Computed values

SnO2 [P3_121] / LDA / electron effective mass m*: 0.22 m₀ [lab value: SnO2 (P42/mnm): electron mass = 0.3 m_e (density-of-states)]
Mg2ZnO3 [P-3m1], +0.8% uniaxial strain along [1-100] / GLLB-SC / electron effective mass m*: 0.39 m₀
ZnAl2O4 spinel / LDA / electron effective mass m*: 0.35 m₀
KInS2 [R-3m], (0001)-plane biaxial strain: +1.5%, cell clamped out of plane / PBEsol / electron effective mass m*: 0.20 m₀
BeHg3Zn2Se6 [Cm], same cell size and shape as BeHg3Zn2S6 / PBEsol (remark: doubtful: a control may not isolate what it is meant to, or may not be quite as described) / electron effective mass m*: 0.07 m₀
Ge4SSe3 [Pm] / rev-vdW-DF2 / electron effective mass m*: 0.25 m₀
rutile TiO2, biaxially strained by -1.2% in the (110) plane / GFN1-xTB (tight binding) / electron effective mass m*: 1.12 m₀ [lab value: unstrained TiO2 (anatase, I41/amd): electron mass = 1 m_e (single crystal)]
BaPbHf2O6 [P4/mmm], biaxially strained by +1.5% in the (110) plane / PBEsol (remark: doubtful) / electron effective mass m*: 0.82 m₀
TeGeO4 [Cmmm] / PBEsol / electron effective mass m*: 0.83 m₀
HfZnO3 [R32], ε_[0001] = +2.25%, uniaxial / PBE+U / electron effective mass m*: 0.37 m₀
monoclinic NaOH [P21/m] / PBEsol / electron effective mass m*: 0.46 m₀
Ga2PCl [P-6m2] / r2SCAN / electron effective mass m*: 0.83 m₀